First-principles data

When Al(C2H5)F(a) → Al(C2H5)(a) + F(a) on RhAl(110)-Al/Rh is calculated with r2SCAN+rVV10//rev-vdW-DF2 (remark: the same calculation in rev-vdW-DF2 missed its lab check), the transition-state energy relative to the adsorbed reactant is 0.90 eV.
We ran r2SCAN+rVV10 on an inhibitor layer of butylphosphonic acid (bound by BuPO3H2 → PC4H10O3* + ½ H2) on clean (110) surface of tungsten (lateral cell area 1.48 nm², 0.7 molecules per square nanometre) and found that its θ_vdW is 0.26, its maximum pinhole diameter is 7.9 Å and its mean top-atom height of the adsorbed molecules above the surface is 5.0 Å.
We ran HSE06 on r2SCAN geometries on an O atom (bonded to 1 In, 1 Ga and 1 Zn; 3.79 Å from the defect) at interstitial H (charge +1; as a hydroxyl; nearest metals In at 2.5 Å, In at 2.6 Å, Zn at 2.7 Å, In at 2.8 Å and Zn at 2.8 Å) in amorphous InGaZnO_x (In/Ga/Zn molar ratio 1/1/2) (remark: such values missed their lab check; a learned potential made the glass) and found that its oxygen-17 quadrupolar coupling C_Q is 5.41 MHz.
When the reaction 4 RuAl(s) + Ru(acac)2(CO)2(g) → 2 Al2O3(s) + 5 Ru(s) + 17/2 C(s) + 7/2 CH4(g) (acac: acetylacetonate) is calculated with r2SCAN+rVV10//rev-vdW-DF2 (remark: this method missed its lab check, putting depositions too far uphill), the reaction energy from total electronic energies is -19.54 eV, the Gibbs free energy of reaction at 200 °C and 1 bar partial pressure of each gas is -20.08 eV, the Gibbs free energy of reaction at 300 °C and 1 bar partial pressure of each gas is -20.14 eV and the Gibbs free energy of reaction at 400 °C and 1 bar partial pressure of each gas is -20.18 eV.
We ran r2SCAN+rVV10 on Ga adatom on a free-standing GaSe monolayer containing a single top-layer Se vacancy (remark: this method missed its lab check; may not be converged) and found that its −ΔE_ads at the most stable site, relative to the free atom is 2.67 eV, its E_TS − E_free atom for penetration through the sheet is 0.35 eV, its lowest-energy-site energy with respect to bulk gallium is 0.36 eV, its relative energy of the pass-through transition state (zero: Ga atom in its bulk) is 3.38 eV, its energy of the lowest-energy site referenced to the adatom on the pristine sheet is -1.89 eV and its energy difference between the penetration transition state and an adatom on the pristine sheet, positive if the transition state is higher is 1.13 eV.
When Hf0.5Zr0.5O2 (polar orthorhombic Pca2₁) doped with Ga on 6.25% of the cation sublattice and charge-balanced by vacancies on 1.56% of O sites ((001) epitaxial film, 0% biaxial strain, alloy modeled by one Hf15Zr15Ga2O63 SQS, polarization reversal of 32 formula units along the lowest path found without constraints) is calculated with r2SCAN+rVV10 (remark: not checked against measurements), the ferroelectric switching barrier is 28.9 meV per formula unit.
When GeH(SiH3)2-H + H2O (aqueous Ge-H cleavage, SiGe cluster model) (3 additional explicit water molecules, pure water, direct pathway without an adduct) is calculated with ωB97M-V/C-PCM//B3LYP-D4 (remark: this method missed its lab check; ωB97M-V's barriers for Ge and SiGe are far above those from measured etch rates), the ΔG‡ at 25 °C (maximum rise in G from the reactants or any prior minimum) is 200.5 kJ mol⁻¹ and the log₁₀(k_TST/s⁻¹) per bond (pure H₂O, 25 °C) is -22.3.
When tetragonal P42/nmc Hf0.5Zr0.5O2 with La substituting 6.25% of the cation sites and charge-compensating vacancies on 1.56% of the O sites (lattice-matched to the polar phase's (001) plane under -2% biaxial strain, own minimum-energy orientation, cation disorder from a single Hf15Zr15La2O63 SQS) is calculated with r2SCAN (remark: not checked against measurements), the shortest pseudocubic lattice parameter is 4.976 Å, the intermediate pseudo-cubic cell parameter is 5.170 Å and the longest edge of the pseudocubic cell is 5.192 Å.
When a Si atom (bonded to 1 H at 1.50 Å and 3 Si at 2.36 to 2.40 Å; bonded to the added H; 2.4 Å into the Si from the interface) at a Si vacancy with added 2 H (charge +1; spin moment 1 μB; 3.8 Å into the Si from the interface) in a stack of Si3N4 on Si(001) is calculated with HSE06 ΔSCF (remark: atoms' shifts narrowly missed their lab check; one small model of the interface; the mean of any spin-split line; the frozen core made Si's shifts 12% too large in test molecules), the defect-induced shift in the Si 2p binding energy of the same atom is 0.41 eV.
We ran CCSD(T)//ωB97X-D3(BJ) on the gas-phase dissociative ionization e⁻ + GeH3(NHMe) → GeH2(NHMe) + H⁺ + 2 e⁻ (remark: not checked against measurements) and found that its minimum energy thermochemically required for the reaction at 0 K is 17.05 eV.
We ran ωB97M-V/C-PCM//B3LYP-D4 on the conversion of SiH2F(SiH3) and H2O to HF and SiH2(OH)(SiH3) in an aqueous medium (1 M undissociated species in pure water, implicit solvent only) (remark: checked against only a few measurements) and found that its ΔG of reaction (25 °C) is 29.2 kJ mol⁻¹.
We ran HSE06 ΔSCF on r2SCAN+rVV10 geometries on fluorinated α-Al2O3(0001), with 15.3 bridging F per nm² (remark: its lab check passed, but had no case like this) and found that its vacuum-referenced O 1s XPS binding energy of the interior component at a depth of roughly 3 Å (calibrated to a single measured peak) is 538.25 eV.